Simulation summary

We ran PBEsol on tetragonal Rh₃RuHf₄ (I4/mmm, no. 139) and found that its elastic constant C33 is 235.8 GPa, its elastic constant C44 is 65.70 GPa, its Poisson's ratio (Hill average) is 0.388, its longitudinal speed of sound in a polycrystal is 4.325 km/s, its transverse speed of sound in a polycrystal is 1.849 km/s and its elastic Debye temperature is 242.9 K.
We ran SG4 on the (001) facet of tetragonal WNb₂ (I4/mmm, no. 139) (14.6 Å film) and found that its density of states within about 0.2 eV of the Fermi level is 1.095 states/eV per atom.